Simulation summary

Q: What does r2SCAN0 give for pyrite-type rhodium diselenide?
A: The site-resolved spin magnetic moment of Rh is 0.81 μB.

Task: estimate the B3LYP result for CsCl-type RhHf.
Answer: site-resolved spin magnetic moment of Rh 0.29 μB

Q: What does vdW-DF3-opt2 give for RhHo in Pm-3m, cubic (remark: 4f moments left out)?
A: The site-resolved spin magnetic moment of Rh is 0.00 μB.

Q: What does B3LYP give for Heusler Rh2MnGe in Fm-3m?
A: The site-resolved spin magnetic moment of Rh is 0.51 μB and the site-resolved spin magnetic moment of Mn is 4.06 μB.

Task: estimate the r2SCAN+rVV10 result for B2 RhY in Pm-3m, cubic.
Answer: site-resolved spin magnetic moment of Rh 0.00 μB